AsSeCl [P3m1]
functional: DFT (LDA)
electron effective mass: 0.26 m₀

SrCaGe [P4/nmm]
functional: DFT (PBEsol)
electron effective mass: 0.33 m₀

HfPtS3Se [Pm]
functional: HSE03
electron effective mass: 0.44 m₀

Rb2KV3Cl18 [Imm2]
functional: DFT (PBEsol)
remark: doubtful
electron effective mass: 1.73 m₀

CsTl2H3F6 [C2/m]
functional: optPBE-vdW
electron effective mass: 0.96 m₀

Ti2Sn3S4Se6 [Cm]
functional: rev-vdW-DF2
remark: doubtful: the gap is so narrow that the bands may be inverted
electron effective mass: 0.81 m₀

ordered Mg0.5Cd0.5Se [I-42d]
functional: hybrid DFT (HSE06)
electron effective mass: 0.17 m₀

Cs2NiCl5 [I4mm]
functional: r2SCAN+rVV10
electron effective mass: 3.02 m₀

Al2SSe2 [Imm2]
functional: SCAN
electron effective mass: 0.38 m₀

Sn3S4Se2 [R3], free-standing 2D crystal, 1 monolayer
functional: MS-PBEl
electron effective mass: 0.36 m₀

Sc3Cu2AgSe6 [P-31m]
functional: DFT (r2SCAN)
electron effective mass: 0.47 m₀

YSiTe3 [P-31m], sheet, 1 layer
functional: r2SCAN+D3(BJ)
electron effective mass: 0.39 m₀